Simulation summary

With DFT-PBEsol, we obtain for wurtzite ZnS [P63mc, no. 186] an ε_s of 8.8. Experimentally, ZnS (phase not stated) has a static permittivity of 8.37 (298 K, at 10 kHz).